{"compound": "one HF molecule on free-standing graphene with a trivacancy", "system": "at the physisorption minimum", "method": "r2SCAN+rVV10", "remark": "the molecule can also react with the sheet", "max. atomic displacement (sheet) [Å]": 0.01, "total magnetic moment [Bohr magnetons]": 1}
{"compound": "one H2S molecule on free-standing monolayer 1H-MoS2 with a vacancy of one Mo and all its six S neighbours", "system": "in a dissociated chemisorbed configuration", "method": "r2SCAN+rVV10", "remark": "one such state, which may not be the lowest", "max. atomic displacement (sheet) [Å]": 0.25, "total magnetic moment [Bohr magnetons]": 2, "largest opposing on-site moment, absolute value inside the PAW augmentation sphere [Bohr magnetons]": 0.37, "max. local moment magnitude (PAW sphere) [Bohr magnetons]": 0.62}